formula; symmetry; system; theory; remark; result
orthorhombic LaYO₃; -; hole carriers; r2SCAN+SOC; -; "Seebeck coefficient S at T = 600 K and doping concentration 1e+18 cm⁻³ 808 μV/K; Seebeck coefficient S at T = 600 K and doping concentration 1e+19 cm⁻³ 609 μV/K; Seebeck coefficient S at T = 600 K and doping concentration 1e+20 cm⁻³ 411 μV/K; Seebeck coefficient S at T = 600 K and doping concentration 1e+21 cm⁻³ 214 μV/K"
InSnF₃; Cm; hole carriers; HSE06+SOC; -; "Seebeck coefficient S at T = 600 K and doping concentration 1e+18 cm⁻³ 565 μV/K; Seebeck coefficient S at T = 600 K and doping concentration 1e+19 cm⁻³ 368 μV/K; Seebeck coefficient S at T = 600 K and doping concentration 1e+20 cm⁻³ 181 μV/K; Seebeck coefficient S at T = 600 K and doping concentration 1e+21 cm⁻³ 57 μV/K"
Mg₂OS; Pmmn; electrons in the conduction band; r2SCAN+SOC; -; "Seebeck coefficient S at T = 600 K and doping concentration 1e+18 cm⁻³ -528 μV/K; Seebeck coefficient S at T = 600 K and doping concentration 1e+19 cm⁻³ -332 μV/K; Seebeck coefficient S at T = 600 K and doping concentration 1e+20 cm⁻³ -157 μV/K; Seebeck coefficient S at T = 600 K and doping concentration 1e+21 cm⁻³ -56 μV/K"
Ag₂ZnSiO₄; I4̄; electrons in the conduction band; r2SCAN+SOC; The undoped crystal's own electrons and holes change the coefficient by 10 μV/K or more up to 10¹⁸ per cm³ at 900 K, and the second set's often at heavier doping and lower temperature too. Those values hang on the gap, and on giving electrons and holes the same relaxation time. r2SCAN usually makes a gap too narrow. HSE06 gives these bands a gap of 2.06 eV; "Seebeck coefficient S at T = 600 K and doping concentration 1e+18 cm⁻³ -442 μV/K; Seebeck coefficient S at T = 600 K and doping concentration 1e+19 cm⁻³ -250 μV/K; Seebeck coefficient S at T = 600 K and doping concentration 1e+20 cm⁻³ -92 μV/K"